r2SCAN meta-GGA run on thorium arsenide ThAs2 [#129] finished: unit cell dimension a = 4.106 Å, lattice constant c = 8.624 Å, density = 8.721 g/cm3, average nearest-neighbour interatomic distance = 2.959 Å; vs experimental value: a = 4.09, c = 8.57 Å (Fe2As type)
PBE+D3(BJ) run on HfTeSe [#164] finished: unit cell dimension a = 3.779 Å, lattice constant c = 25.50 Å, density = 8.110 g/cm3, average nearest-neighbour interatomic distance = 2.768 Å, shortest Se–neighbor distance in the first coordination shell = 2.678 Å, largest Se–ligand distance in the first coordination shell = 2.684 Å